Within DFT (PBEsol), ThTi2O6 [C2/m] is found to have a formation enthalpy of -3.41 eV/atom. As measured, it has a formation enthalpy of -3095 kJ/mol (monoclinic (thorutite), 298 K).

Within DFT (PBEsol), cubic nickel orthotitanate (Ni2TiO4) [Fd-3m] is found to have a formation enthalpy of -1.72 eV/atom.

BaSrSb6 [P4/mmm] was studied in DFT (PBE), where its formation enthalpy equals -0.48 eV/atom.

monoclinic Cd2Hg2MgZn3Se8 [Cm] was studied in DFT (PBEsol) (remark: doubtful: it includes the strain energy of another functional's geometry), where its formation enthalpy equals -0.57 eV/atom.

Within SevenNet-l3i5 (machine-learned potential), monoclinic Na4SiGeO6 [Cm] is found to have a formation enthalpy of -2.08 eV/atom.

monoclinic Al7InP6As2 [C2] was studied in PET-MAD-S 1.6+D3(BJ) (machine-learned potential), where its formation enthalpy equals -0.64 eV/atom.

Within PBE+D3(BJ), monoclinic Bi2InSbS6 [Cm] is found to have a formation enthalpy of -0.44 eV/atom.

tetragonal scandium tantalate (ScTaO4) [I4_1md] was studied in DFT (PBE) (remark: doubtful: it includes the strain energy of another functional's geometry), where its formation enthalpy equals -3.24 eV/atom.

Within DFT (PBE), monoclinic NiPdGeSi [Pm] (remark: doubtful: it includes the strain energy of another functional's geometry) is found to have a formation enthalpy of -0.38 eV/atom.

A two-dimensional (2D) nanosheet of W3Te2S4 was studied in DFT (PBE), where its formation enthalpy equals -0.58 eV/atom.

Within PET-OMat-S (machine-learned potential), trigonal Mg3ZnCd2Te6 [P31m] is found to have a formation enthalpy of -0.67 eV/atom.

orthorhombic ZrHf2Ta2N5 [Imm2] was studied in DFT (PBE), where its formation enthalpy equals -1.35 eV/atom.

Within DFT (LDA), orthorhombic manganese phosphide (remark: doubtful: it includes the strain energy of another functional's geometry) is found to have a formation enthalpy of -0.69 eV/atom. In the lab, it shows a formation enthalpy of -23 kcal/mol (298 K).

Within PET-OMAD-S (machine-learned potential), CaMg2Bi2 [P-3m1] is found to have a formation enthalpy of -0.58 eV/atom.

Cs4Sn3PbF12 [Im-3m] was studied in DFT (PBEsol), where its formation enthalpy equals -2.45 eV/atom.

A two-dimensional (2D) nanosheet of orthorhombic SnGeSe2 [Pmc2_1] (1 monolayer) was studied in MACE-MPA-0 (machine-learned potential) (remark: doubtful: it includes the strain energy of another functional's geometry), where its formation enthalpy equals -0.29 eV/atom.

Within rev-vdW-DF2, Ge4S2SeTe [Pm] is found to have a formation enthalpy of -0.25 eV/atom.

Within rSCAN, cubic Si4Ge3C [P-43m] is found to have a formation enthalpy of 0.22 eV/atom.

Within DFT (PBE), orthorhombic HfGe2TiO8 [C222] is found to have a formation enthalpy of -2.41 eV/atom.

tetragonal niobium oxyphosphate (NbPO5) [P4/nmm] was studied in DFT (PBEsol), where its formation enthalpy equals -2.59 eV/atom.

Within DFT (PBE), tetragonal SrAg2AlSb [I4mm] (remark: doubtful: it includes the strain energy of another functional's geometry) is found to have a formation enthalpy of -0.38 eV/atom.

Within DFT (PBE), rhombohedral ZrTiN2 [R-3m] is found to have a formation enthalpy of -1.67 eV/atom.

Within PET-OMAD-S (machine-learned potential), orthorhombic Pd2GeSi [Pmc2_1] is found to have a formation enthalpy of -0.56 eV/atom.

orthorhombic NbW [Cmmm] was studied in PET-MAD-S 1.6 (machine-learned potential), where its formation enthalpy equals -0.04 eV/atom.

Within DFT (LDA), hexagonal tungsten disulfide (WS2) [P6_3/mmc] (remark: doubtful: it includes the strain energy of another functional's geometry) is found to have a formation enthalpy of -1.03 eV/atom. In experiments on WS2 (P63/mmc), the formation enthalpy is -259.4 kJ/mol (C7, 298.15 K).

Within DFT (PBE), orthorhombic titanium monoselenide (TiSe) [Pnma] (remark: doubtful: it includes the strain energy of another functional's geometry) is found to have a formation enthalpy of -1.10 eV/atom. Experiment gives TiSe (phase not stated) a formation enthalpy of -222 kJ/mol (298.15 K, provisional value, uncertainty 42 kJ/mol, phase homogeneity range uncertain, calorimetry).

NbW3S8 [Pm] was studied in DFT (LDA) (remark: doubtful: it includes the strain energy of another functional's geometry), where its formation enthalpy equals -0.91 eV/atom.

orthorhombic FeCoPtNi [Pmmm] was studied in PW91 (remark: doubtful: it includes the strain energy of another functional's geometry), where its formation enthalpy equals -0.12 eV/atom.

orthorhombic Ta2AsP [Imm2] was studied in DFT (LDA), where its formation enthalpy equals -0.83 eV/atom.

Within DFT (LDA), tetragonal Al5PAs4 [I-4] (remark: doubtful: it includes the strain energy of another functional's geometry) is found to have a formation enthalpy of -0.52 eV/atom.

W2MoVS8 [P3m1] was studied in r2SCAN+rVV10 (remark: doubtful: it includes the strain energy of another functional's geometry), where its formation enthalpy equals -1.02 eV/atom.

monoclinic SnGeO4 [P2_1/m] was studied in MACE-MPA-0+D3(BJ) (machine-learned potential) (remark: doubtful), where its formation enthalpy equals -1.79 eV/atom.